First-principles data

Task: estimate the G0W0 with the Wannier-Mott model (from r2SCAN) result for tetragonal ordered Sn₀.₅Ge₀.₅O₂ (P4̄2₁m) (remark: with the binding by the Wannier-Mott model).
Answer: theoretical optical band gap (G0W0-BSE) 3.39 eV and lowest zero-momentum exciton energy EX (G0W0/BSE) 3.39 eV